DFT results

Calculations on BiCa$_{4}$O$_{14}$Sb$_{3}$ [C2/m] with SOGGA11 yield a ΔH$_{mix}$ relative to Ca$_{2}$Bi$_{2}$O$_{7}$ (Imma) and Ca$_{2}$Sb$_{2}$O$_{7}$ (Imma) of 8.271 meV atom⁻¹.